DFT results

* InBP2 (space group C2/m): GGA-PBE energy of formation 0.00 eV per atom
* hexagonal ordered GaSe₀.₅S₀.₅ (space group P6₃mc, #186), +1% [11̄00] uniaxial strain: PBE+D3 mean electron mass 0.15 electron masses